First-principles data

Task: estimate the HSE06 result for a Cu dopant on a Zn site in LaAu₄ZnAl₂ (space group R-3m) (site fraction 1/4).
Answer: ΔE_sub 0.12 eV

Q: What does r²SCAN+rVV10 give for Mo2STe3 (space group Pmn21)?
A: The formation energy per atom is -0.46 eV atom⁻¹.

Task: estimate the r2SCAN result for TaBi6O12 (space group R-3) (remark: doubtful: the cell's symmetry or starting geometry may have kept it from a lower structure).
Answer: mean density of states in a window of roughly ±0.4 eV centred on EF 0.402 states/eV per atom

Task: estimate the r²SCAN+D3(BJ)-ATM result for VTaO₄ (space group I4₁md).
Answer: calculated largest eigenvalue gap in the neighborhood of the Fermi level 0.474 eV and calculated energy gap between occupied and unoccupied states 0.474 eV